DFT results

Compound, Symmetry, System, Functional, Remark, Calculated bandgap [eV], measured
ordered Hf0.4Zr0.6O2, "C2/m, #12", strained +1.5% in shear between [001] and [010], PBE, -, 3.58, -
ZrSSe, -, "2D sheet, biaxial in-plane strain ε = +2%", LDA, -, 0.76, -
Co2IrPd2Si5, "P4mm, #99", at 6 GPa, PBE, -, 0.00, -
Ge2ZrSnO6, "R3m, #160", at 3 GPa, HSE06@PBE, -, 3.76, -
ordered Mg0.375Zn0.625O, "Amm2, #38", -, LDA, -, 1.61, -
ordered Hf0.25Ti0.75Si, "Pmmm, #47", "biaxial ε_∥ = -1%, (001) plane", PBE, -, 0.00, -
Hf2TiS6, "P-3m1, #164", "+1.6% equibiaxial strain in (0001), other strain components zero", PBE+D3(BJ), -, 0.32, -
In2O3, C2/m, -, HSE06@PBE, -, 2.46, "In2O3 (Ia-3): band gap 2.72 eV (single crystal, indirect, optical absorption)"
NaCa2LaTi4O12, "P-42m, #111", "biaxial ε_∥ = -0.8%, (100) plane", HSE06+D3(BJ)-ATM, -, 3.36, -
CdZnO2, R3m, -, PBE, doubtful: the gap is so narrow that the bands may be crossed or inverted, 0.03, -
Ga3AlB2N6, "Amm2, #38", at 0.5 GPa, HSE06@PBE, -, 3.33, -
Y2Sc2GaN5, "R3m, #160", -, rev-vdW-DF2, -, 0.38, -
Cs2SnBr6, "Fm-3m, #225", lattice parameters set to Cs2SnI6 values, HSEsol, -, 2.79, -
CoAgAl2, "P4/mmm, #123", "AFM, alternating (110) planes", PBEsol, -, 0.00, -
NiRuCuAl, "F-43m, #216", -, PBE, -, 0.00, -
ScGa3O6, "Cm, #8", -, r2SCAN, -, 3.46, -
NaTiV2O6, Cm, -, rev-vdW-DF2, doubtful: the gap is so narrow that the bands may be crossed or inverted, 0.04, -
ordered Ta0.5Nb0.5N, "P-6m2, #187", "biaxial ε_∥ = +1.5%, (0001) plane", r2SCAN, -, 0.00, -
ScPb2TaO6, "P4/mmm, #123", initial structure: P4/mmm, PBEsol, -, 1.94, -
HfCoGa, "P-62m, #189", "-4.5% equibiaxial strain in (10-10), other strain components zero", PBEsol, -, 0.00, -
MnPS3, "C2/m, #12", "+1.6% equibiaxial strain in (001), other strain components zero", LDA, -, 0.94, "unstrained MnPS3 (monoclinic, C2/m): optical gap 3.0 eV"
HfSSe, "C2/m, #12", -, optB88-vdW, -, 0.67, -
ordered AlSb0.5As0.5, "F-43m, #216", -, HSE06, -, 1.24, -
monoclinic NaOH, "P2_1/m, #11", "-3% uniaxial deformation along [100], cell otherwise fixed", GW (G0W0@PBE), -, 5.71, -
ordered Sn0.2Si0.8C, "I-4m2, #119", "biaxial ε_∥ = +1.5%, (100) plane", LDA, -, 0.92, -
InAl5Sb2As4, "Pmm2, #25", -, GW (G0W0@PBE), -, 1.26, -
BaSnTi2O6, "Amm2, #38", -, WC, -, 1.78, -
VMnN, "I4_1md, #109", "+4.5% uniaxial deformation along [100], cell otherwise fixed", PBE, doubtful, 0.00, -
LaBiLu2O6, P-3m1, -, PBE, -, 1.30, -
In2GaP3, "Imm2, #44", -, HSE06@PBE, -, 1.64, -
Ga5AlP3As3, "Pm, #6", "biaxial ε_∥ = +1.2%, (010) plane", PBE0@PBE, -, 2.20, -
HfNbO4, P-4m2, +1.5% uniaxial strain along [100], r2SCAN, -, 0.00, -